When the Hf5TiN5(100) surface (C2/m) (9.4 Å film) is calculated with optB88-vdW, the work function is 3.61 eV.

When a (110) film of Sr2MgZn (about 8 Å thick) is calculated with HSE06, the work function is 2.86 eV.